DFT results

| Crystal | System | Theory | Remark | Result |
|---|---|---|---|---|
| an antiparallel bilayer of HfS2 in AbC AcB stacking | at +2% biaxial strain, sites lettered from the bottom, anions in capitals | rev-vdW-DF2 | not checked against measurements | valence band maximum relative to the vacuum above -6.616 eV; conduction band minimum relative to the vacuum above -5.268 eV |
| a 4-layer stack of MoSe2 in AbA BcB AbA BcB stacking | sites lettered from the bottom, anions in capitals | r2SCAN+rVV10 | not checked against measurements | valence band maximum relative to the vacuum above (at Γ) -5.266 eV; share of the valence band maximum on layer 1 from the bottom 10 %; share of the valence band maximum on layer 2 from the bottom 44 %; share of the valence band maximum on layer 3 from the bottom 37 %; share of the valence band maximum on layer 4 from the bottom 9 %; conduction band minimum relative to the vacuum above (at 0.56 of the way from Γ to K) -4.132 eV |
| 3-layer stack of MoSi2N4 in AbBcBbA BcCaCcB CaAbAaC stacking | sites labeled bottom to top, uppercase for anions and lowercase for cations | rev-vdW-DF2 with spin-orbit coupling | not checked against measurements | valence band maximum relative to the vacuum above (at Γ) -5.296 eV; share of the valence band maximum on layer 1 from the bottom 89 %; share of the valence band maximum on layer 2 from the bottom 11 %; share of the valence band maximum on layer 3 from the bottom 0.00 %; conduction band minimum relative to the vacuum above (at K) -3.836 eV; share of the conduction band minimum on layer 1 from the bottom 0.00 % |
| parallel-stacked WSe₂/MoSe₂/WSe₂ sandwich structure (AbA BcB AbA) | stacking order: bottom → top, anions: uppercase, in-plane lattices: strained to match | r2SCAN+rVV10 | not checked against measurements | valence band maximum relative to the vacuum above (at Γ) -5.166 eV; share of the valence band maximum on layer 1 from the bottom 23 %; share of the valence band maximum on layer 2 from the bottom 54 %; share of the valence band maximum on layer 3 from the bottom 23 %; conduction band minimum relative to the vacuum above (at K) -3.932 eV; share of the conduction band minimum on layer 1 from the bottom 0.00 % |
| monolayer HfSe₂ on monolayer ZrSe₂ in antiparallel AbC AcB stacking | stacking order: bottom → top, anions: uppercase, in-plane lattices: strained to match | LDA | not checked against measurements | valence band maximum relative to the vacuum above -5.466 eV; conduction band minimum relative to the vacuum above -5.292 eV |
| monolayer GaS on a polar monolayer of α-In2Se3 | 2×2 on √3×√3 cells, rotated by 30°, the polar layer strained to fit, the polar layer's dipole towards GaS, which lies on its fourfold side | rev-vdW-DF2 | not checked against measurements | valence band maximum relative to the vacuum above -5.435 eV; conduction band minimum relative to the vacuum above -4.754 eV |
| stack of α-In2Se3 (fourfold side down), α-In2Se3 (fourfold side up) and α-In2Se3 (fourfold side down) (bottom to top) in AbBcA CbAaC BcCaB stacking | sites labeled bottom to top, uppercase for anions and lowercase for cations | rev-vdW-DF2 with spin-orbit coupling | not checked against measurements | valence band maximum relative to the vacuum above (at Γ) -6.386 eV; share of the valence band maximum on layer 1 from the bottom 41 %; share of the valence band maximum on layer 2 from the bottom 59 %; share of the valence band maximum on layer 3 from the bottom 0.00 %; conduction band minimum relative to the vacuum above (at Γ) -6.063 eV; share of the conduction band minimum on layer 1 from the bottom 22 % |
| MoS₂ (4 layers, stacked AbA BcB CaC AbA) | sites labeled bottom to top, uppercase for anions and lowercase for cations | HSE06 on r2SCAN+rVV10 geometries | not checked against measurements | valence band maximum relative to the vacuum above (at Γ) -5.841 eV; share of the valence band maximum on layer 1 from the bottom 5 %; share of the valence band maximum on layer 2 from the bottom 30 %; share of the valence band maximum on layer 3 from the bottom 48 %; share of the valence band maximum on layer 4 from the bottom 17 %; conduction band minimum relative to the vacuum above (at K) -4.363 eV |
| monolayer of MoS₂ atop a polar Al₂Se₃ monolayer isostructural with α-In₂Se₃ | (2×2)/(√3×√3)R30° supercell, polar layer strained to match, polarization pointing away from MoS₂ on its octahedral side | optB86b-vdW | not checked against measurements | valence band maximum relative to the vacuum above -6.119 eV; conduction band minimum relative to the vacuum above -4.964 eV |
| a parallel bilayer of WSe2 in AbA BcB stacking | sites lettered from the bottom, anions in capitals | rev-vdW-DF2 | not checked against measurements | valence band maximum relative to the vacuum above -5.258 eV; conduction band minimum relative to the vacuum above -3.909 eV |
| 1L-SnSe in the SnS-type phase | uniaxial strain ε = +2% (zigzag), other in-plane axis fixed, optimized from a polar initial guess | PBEsol | not checked against measurements; the polar form is unstable; another form is lower than the polar one | valence band maximum relative to the vacuum above -4.239 eV; conduction band minimum relative to the vacuum above -3.655 eV |
| a 3-layer stack of BN in Ab Bc Cb stacking | sites lettered from the bottom, anions in capitals | optB86b-vdW | not checked against measurements | valence band maximum relative to the vacuum above -5.864 eV; conduction band minimum relative to the vacuum above -1.655 eV |
| few-layer WS₂ (N = 5, stacking order AbA BcB AbA BcB AbA) | sites labeled bottom to top, uppercase for anions and lowercase for cations | LDA | not checked against measurements | valence band maximum relative to the vacuum above -5.231 eV; conduction band minimum relative to the vacuum above -4.267 eV |
| an antiparallel bilayer of PtS2 on HfS2 in AbC AcB stacking | sites lettered from the bottom, anions in capitals, strained to a common lattice | rev-vdW-DF2 with spin-orbit coupling | not checked against measurements | valence band maximum relative to the vacuum above (at 0.27 of the way from Γ to K) -6.335 eV; share of the valence band maximum on layer 1 from the bottom 19 %; share of the valence band maximum on layer 2 from the bottom 81 %; conduction band minimum relative to the vacuum above (at M) -5.455 eV; share of the conduction band minimum on layer 1 from the bottom 99 %; share of the conduction band minimum on layer 2 from the bottom 1 % |
| SnS-structured SnS in the monolayer limit | uniaxial strain ε = +2% (zigzag), other in-plane axis fixed, optimized from a polar initial guess | r²SCAN | not checked against measurements | valence band maximum relative to the vacuum above -5.054 eV; conduction band minimum relative to the vacuum above -3.033 eV |
| bilayer of PtSSe (S-Pt-Se from the bottom) on H-MoTe2 in AbA CbA stacking | stacking order: bottom → top, anions: uppercase, in-plane lattices: strained to match | rev-vdW-DF2 with spin-orbit coupling | not checked against measurements | valence band maximum relative to the vacuum above (at 0.20 of the way from Γ to K) -4.765 eV; share of the valence band maximum on layer 1 from the bottom 67 %; share of the valence band maximum on layer 2 from the bottom 33 %; conduction band minimum relative to the vacuum above (at 0.77 of the way from Γ to K) -4.366 eV; share of the conduction band minimum on layer 1 from the bottom 12 %; share of the conduction band minimum on layer 2 from the bottom 88 % |
| parallel bilayer of HfS2 on H-MoTe2 in AbA CaB stacking | stacking order: bottom → top, anions: uppercase, in-plane lattices: strained to match | r2SCAN+rVV10 | not checked against measurements; rough, as the gap is nearly or fully closed | valence band maximum relative to the vacuum above (at K) -5.219 eV; share of the valence band maximum on layer 1 from the bottom 100 %; share of the valence band maximum on layer 2 from the bottom 0.00 %; conduction band minimum relative to the vacuum above (at M) -5.195 eV; share of the conduction band minimum on layer 1 from the bottom 0.00 %; share of the conduction band minimum on layer 2 from the bottom 100 % |
| MoS₂ monolayer on a polar CuInP₂S₆ monolayer | commensurate 2×2 on 1×1 cell with the polar layer strained, its dipole moment away from MoS₂, contact on the side without Cu | HSE06 on r2SCAN+rVV10 geometries | not checked against measurements | valence band maximum relative to the vacuum above (at Γ in the supercell's folded zone) -6.368 eV; share of the valence band maximum on layer 1 from the bottom 4 %; share of the valence band maximum on layer 2 from the bottom 96 %; conduction band minimum relative to the vacuum above (at Γ in the supercell's folded zone) -4.820 eV; share of the conduction band minimum on layer 1 from the bottom 98 %; share of the conduction band minimum on layer 2 from the bottom 2 % |
| a bilayer of α-In2Se3-type Ga2Se3 (fourfold side down) on α-In2Se3-type Ga2Se3 (fourfold side up) in AcBbA BcCaB stacking | sites lettered from the bottom, anions in capitals | rev-vdW-DF2 with spin-orbit coupling | not checked against measurements | valence band maximum relative to the vacuum above (at 0.29 of the way from Γ to M) -6.160 eV; share of the valence band maximum on layer 1 from the bottom 2 %; share of the valence band maximum on layer 2 from the bottom 98 %; conduction band minimum relative to the vacuum above (at Γ) -5.479 eV; share of the conduction band minimum on layer 1 from the bottom 50 %; share of the conduction band minimum on layer 2 from the bottom 50 % |
| van der Waals stack of two oppositely oriented SnSe₂ monolayers in the AbC AcB arrangement | 4 GPa out-of-plane compression, bottom-to-top site notation, anions capitalized | rev-vdW-DF2 | not checked against measurements | valence band maximum relative to the vacuum above -5.920 eV; conduction band minimum relative to the vacuum above -5.479 eV |
| antiparallel bilayer of GaSe-type AlS on H-MoTe2 in AbA CbbC stacking | stacking order: bottom → top, anions: uppercase, in-plane lattices: strained to match | r2SCAN+rVV10 | not checked against measurements | valence band maximum relative to the vacuum above (at K) -4.987 eV; share of the valence band maximum on layer 1 from the bottom 100 %; share of the valence band maximum on layer 2 from the bottom 0.00 %; conduction band minimum relative to the vacuum above (at M) -4.059 eV; share of the conduction band minimum on layer 1 from the bottom 3 %; share of the conduction band minimum on layer 2 from the bottom 97 % |
| 2L InSe in the parallel AbbA BccB structure | under +1% biaxial strain, stacking listed bottom to top, anions in uppercase | HSE06 on r2SCAN+rVV10 geometries | not checked against measurements | valence band maximum relative to the vacuum above (at 0.15 of the way from Γ to K) -6.097 eV; share of the valence band maximum on layer 1 from the bottom 51 %; share of the valence band maximum on layer 2 from the bottom 49 %; conduction band minimum relative to the vacuum above (at Γ) -4.416 eV; share of the conduction band minimum on layer 1 from the bottom 48 %; share of the conduction band minimum on layer 2 from the bottom 52 % |
| WS₂ monolayer on a polar CuInP₂Se₆ monolayer | commensurate 2×2 on 1×1 cell with the polar layer strained, its dipole moment away from WS₂, contact on the side without Cu | r2SCAN+rVV10 | not checked against measurements | valence band maximum relative to the vacuum above (at Γ in the supercell's folded zone) -5.909 eV; share of the valence band maximum on layer 1 from the bottom 6 %; share of the valence band maximum on layer 2 from the bottom 94 %; conduction band minimum relative to the vacuum above (at Γ in the supercell's folded zone) -4.425 eV; share of the conduction band minimum on layer 1 from the bottom 98 %; share of the conduction band minimum on layer 2 from the bottom 2 % |
| van der Waals stack of two oppositely oriented ZrSe₂ monolayers in the AbC AcB arrangement | under -2% biaxial strain, stacking listed bottom to top, anions in uppercase | rev-vdW-DF2 with spin-orbit coupling | not checked against measurements; rough, as the gap is nearly or fully closed | valence band maximum relative to the vacuum above (at Γ) -5.343 eV; share of the valence band maximum on layer 1 from the bottom 54 %; share of the valence band maximum on layer 2 from the bottom 46 %; conduction band minimum relative to the vacuum above (at M) -5.400 eV; share of the conduction band minimum on layer 1 from the bottom 5 %; share of the conduction band minimum on layer 2 from the bottom 95 % |
| stack of α-In2Se3-type In2S3 (fourfold side up), α-In2Se3-type In2S3 (fourfold side down) and α-In2Se3-type In2S3 (fourfold side up) (bottom to top) in AcBbA BcCaB CbAaC stacking | sites labeled bottom to top, uppercase for anions and lowercase for cations | r2SCAN+rVV10 | not checked against measurements | valence band maximum relative to the vacuum above (at 0.39 of the way from Γ to K) -5.680 eV; share of the valence band maximum on layer 1 from the bottom 0.00 %; share of the valence band maximum on layer 2 from the bottom 50 %; share of the valence band maximum on layer 3 from the bottom 50 %; conduction band minimum relative to the vacuum above (at Γ) -4.387 eV; share of the conduction band minimum on layer 1 from the bottom 40 % |
| parallel bilayer of GaS on H-MoTe2 in AbA BccB stacking | stacking order: bottom → top, anions: uppercase, in-plane lattices: strained to match | rev-vdW-DF2 | not checked against measurements | valence band maximum relative to the vacuum above -5.172 eV; conduction band minimum relative to the vacuum above -4.107 eV |
| 1L-NbOBr₂ in the NbOI₂-type phase | at -2% strain along the halogen-bridged axis with the other axis held, relaxed from a polar start | LDA | not checked against measurements; it has no polar well | valence band maximum relative to the vacuum above -5.832 eV; conduction band minimum relative to the vacuum above -5.150 eV |
| 3-layer stack of WSi2N4 in AbBcBbA BcCaCcB AbBcBbA stacking | sites labeled bottom to top, uppercase for anions and lowercase for cations | HSE06 on r2SCAN+rVV10 geometries | not checked against measurements | valence band maximum relative to the vacuum above (at Γ) -5.541 eV; share of the valence band maximum on layer 1 from the bottom 43 %; share of the valence band maximum on layer 2 from the bottom 14 %; share of the valence band maximum on layer 3 from the bottom 43 %; conduction band minimum relative to the vacuum above (at K) -2.956 eV; share of the conduction band minimum on layer 1 from the bottom 0.00 % |
| bilayer of α-In2Se3-type Ga2S3 (fourfold side down) in AbBcA CbBaC stacking | sites labeled bottom to top, uppercase for anions and lowercase for cations | optB86b-vdW | not checked against measurements | valence band maximum relative to the vacuum above -6.926 eV; conduction band minimum relative to the vacuum above -6.584 eV |
| SnSe₂ monolayer on a polar CuInP₂Se₆ monolayer | √3×√3 overlayer rotated by 30° on a 1×1 polar layer strained to match it, the polar layer's out-of-plane polarization pointing into SnSe₂, which sits on the side holding the Cu | optB86b-vdW | not checked against measurements | valence band maximum relative to the vacuum above -5.934 eV; conduction band minimum relative to the vacuum above -5.333 eV |
| monolayer H-WSTe (Te–W–S, Te side down) stacked on monolayer MoSe₂ in the AbA CbC configuration | stacking order: bottom → top, anions: uppercase, in-plane lattices: strained to match | rev-vdW-DF2 | not checked against measurements | valence band maximum relative to the vacuum above -6.016 eV; conduction band minimum relative to the vacuum above -5.345 eV |
| antiparallel bilayer of CdI2-type PbCl2 on InSe in AbbA BaC stacking | stacking order: bottom → top, anions: uppercase, in-plane lattices: strained to match | LDA | not checked against measurements | valence band maximum relative to the vacuum above -6.005 eV; conduction band minimum relative to the vacuum above -4.629 eV |